scacchite (MnCl2) (R-3m): calculated and measured properties

Lattice constant c: expt.: 17.59 Å (scacchite, 298 K, X-ray diffraction); 17.47 Å (CdCl2 type) | calculated: PBEsol 18.75 Å; PBE0 19.9 Å; revTPSS 22.25 Å; r2SCANh 18.23 Å; HSE06 19.89 Å; HSEsol 18.74 Å; PBE+U 20.23 Å; LDA 17.05 Å; rev-vdW-DF2 17.5 Å; PBE 20.06 Å; revPBE 23.74 Å; RPBE 21.7 Å; LAK 17.45 Å; r2SCAN 18.17 Å
Cohesive energy: expt.: 3.5 eV per atom (heats of formation); 240.4 kcal/mol, or 3.475 eV per atom | calculated: RPA, on the r2SCAN+U+rVV10 structure 3.26 eV/atom; r2SCAN+rVV10 3.7 eV/atom; r2SCAN 3.56 eV/atom
Highest zone-center phonon (calculated without LO-TO splitting): expt.: 234.5 cm⁻¹ (298 K, A1g mode, Raman) | calculated: r2SCAN+U+rVV10 256 cm⁻¹
Curie-Weiss temperature: expt.: 3.1 K (fit to data above 0 C, magnetic susceptibility) | calculated: r2SCAN+U+rVV10 9.3 K; r2SCAN+U+rVV10 fit to orders 9 K
Bulk modulus: expt.: 17.8 GPa | calculated: r2SCAN+U+rVV10 24.4 GPa
Néel temperature: expt.: 1.96 K (CdCl2 type, zero field, upper of two transitions); 1.9 K (susceptibility peak) | calculated: r2SCAN+U+rVV10 fit to orders, Monte Carlo 8 K; r2SCAN+U+rVV10 7.6 K